Ag3CuIn2Sn2 (space group Pm, #6), +1.6% equibiaxial strain in (100) by PBE → density of states N(E) averaged over approximately E_F ± 0.2 eV 0.389 states/eV per atom, average of the two in-plane principal stresses (tension taken as positive) 0.795 GPa
Ru2PtNi2Si10 (space group R3m, #160) by vdW-DF-C09 → density of states N(E) averaged over approximately E_F ± 0.4 eV 0.321 states/eV per atom
bct In, (001)-plane biaxial strain: +3%, cell clamped out of plane by PBE → density of states N(E) averaged over approximately E_F ± 0.2 eV 0.494 states/eV per atom, average v_F 13.48 10⁵ m/s
BaSrTiRuO6 (space group P4mm, #99), -0.75% equibiaxial strain in (110) by PBE → lattice constant a 3.967 angstrom, unit-cell edge length c 7.984 angstrom, ρ_calc 6.210 g cm⁻³, average nearest-neighbor distance 2.129 angstrom, shortest O nearest-neighbour distance 1.908 angstrom, largest O–ligand distance in the first coordination shell 2.048 angstrom
Nb2MoRu9 (space group P4/mmm, #123) by r2SCAN → lattice constant a 3.856 angstrom, unit-cell edge length c 11.61 angstrom, ρ_calc 11.46 g cm⁻³, average nearest-neighbor distance 2.708 angstrom, shortest Mo nearest-neighbour distance 2.692 angstrom, largest Mo–ligand distance in the first coordination shell 2.727 angstrom
pyrite-type HAlO2, +2.4% axial strain in the [001] direction by LDA → CBM effective mass 0.37 m₀
FeCoPt3Ni3 (space group Pmm2, #25) by PBE → net magnetic moment μ 1.0 μ_B/atom
LiAg (space group Pm-3m, #221), using the LiPt cell parameters by MACE-MPA-0 (machine-learned potential) → incompressibility 118 GPa
MoWSe4, sheet by PW91 (remark: doubtful: it includes the strain energy of another functional's geometry) → E_form -0.6 eV atom⁻¹
Zr7Nb2 (space group P-6m2), on the lattice of Ti7Nb2 by PBE → average nearest-neighbor distance 2.712 angstrom, mean radius of the first coordination shell around the zirconium site 2.940 angstrom
HfO2 (space group Pca21) by GW (G₀W₀@PBE) → computed band gap 6.0 eV [measured: HfO2 (phase not stated): band gap 5.65 eV (300 K)]
beta-Ga2O3 (space group C2/m, #12) by PBEsol → computed smallest valence-to-conduction band gap at the same k-point 2.232 eV [measured: smallest direct gap 4.9 eV (β, ARPES)]